Calculated properties

- Pt2Nd2O7 (Fd-3m), face: (2 1 1): a search for surface states (r2SCAN) (remark: may differ on a face or cut of like energy; 4f levels left out) calculated total extent of surface states into the band gap 1.41 eV
- SnCaSr (Pnma), face: (0 1 0): a search for surface states (r2SCAN) calculated total extent of surface states into the band gap 0.08 eV, calculated extension of filled surface states into the gap from the valence band edge 0.08 eV, calculated extent of unoccupied surface states into the band gap 0.00 eV
- AlGeTe3 (R-3): a search for surface states (r2SCAN) calculated total extent of surface states into the band gap 0.00 eV, calculated extension of filled surface states into the gap from the valence band edge 0.00 eV, calculated extent of unoccupied surface states into the band gap 0.00 eV
- indium metaphosphate (InP3O9) (P-1), face: (1 0 0): a search for surface states (r2SCAN) calculated total extent of surface states into the band gap 2.72 eV, calculated extension of filled surface states into the gap from the valence band edge 2.47 eV, calculated extent of unoccupied surface states into the band gap 0.25 eV